DFT (r2SCAN) predicts that Ag substituting for Au in AuAl (space group Pnma) (25% Ag) (remark: doubtful: the cells may differ in a second way, such as a distortion that only some of them made, so their differences needn't come from the stated change) has an electronic DOS in a window of about ±0.4 eV centered on the Fermi energy of 0.210 states/eV per atom. hybrid DFT (HSE06) predicts that a neutral Pd-site vacancy (VPd) (site 4 of 4) in Pd9 Ta1 Y2 (space group P4/mmm, #123) (24-atom host supercell) has an electronic DOS in a window of about ±0.4 eV centered on the Fermi energy of 0.148 states/eV per atom. SCAN+rVV10 gives a Pb substitutional on Si (Pb_Si) in cubic trivanadium silicide (25% Pb-doped) an electronic DOS in a window of about ±0.4 eV centered on the Fermi energy of 1.067 states/eV per atom. r2SCAN+rVV10 gives a Zr substitutional on Ti (ZrTi) (13-fold site) in Au3 Mn1 Ti4 (space group P4/mmm, #123) (12.5% Zr-doped) an electronic DOS in a window of about ±0.4 eV centered on the Fermi energy of 0.722 states/eV per atom, a spin polarisation in the vicinity of the Fermi level of 9.36 % and a maximum local spin moment of 0.815 Bohr magnetons. DFT (PBEsol) gives an Au substitutional on Zn (AuZn) in C2 Nb4 P1 Zn1 (space group P6̄m2, #187) (site fraction 1/4) an electronic DOS in a window of about ±0.4 eV centered on the Fermi energy of 0.330 states/eV per atom. DFT (PBEsol) predicts that Y substituting for La in LaRu2AlO6 (space group Pmn21) (1 in 4) has an electronic DOS in a window of about ±0.4 eV centered on the Fermi energy of 0.614 states/eV per atom. DFT (PBEsol) gives In1 Ni1 O3 (space group Pnma, #62) an electronic DOS in a window of about ±0.4 eV centered on the Fermi energy of 0.325 states/eV per atom, a spin polarisation in the vicinity of the Fermi level of 6.18 % and a maximum local spin moment of 0.531 Bohr magnetons. MS-B86bl gives B2 PdAl (space group Pm-3m) an electronic DOS in a window of about ±0.4 eV centered on the Fermi energy of 0.315 states/eV per atom. HISS predicts that a neutral Ti-site vacancy (VTi) (site 1 of 2) in Bi1 Ti6 Zn1 (space group P6̄m2, #187) (24-atom host supercell) has an electronic DOS in a window of about ±0.4 eV centered on the Fermi energy of 0.634 states/eV per atom. DFT (r2SCAN) predicts that Pb substituting for Ta in TaMoN (space group P4/nmm) (1 in 8) has an electronic DOS in a window of about ±0.4 eV centered on the Fermi energy of 0.308 states/eV per atom. DFT (r2SCAN) gives C2 N1 Ta3 (space group Ama2, #40) an electronic DOS in a window of about ±0.4 eV centered on the Fermi energy of 0.402 states/eV per atom and a ΔH_mix relative to TaN (P6̄2m) and TaC (P6̄2m) of -41.12 meV/atom. hybrid DFT (HSE06) predicts that a neutral Cu-on-Y antisite in YPt2Cu (space group P4/mmm) (32-atom cell) has an electronic DOS in a window of about ±0.4 eV centered on the Fermi energy of 0.171 states/eV per atom.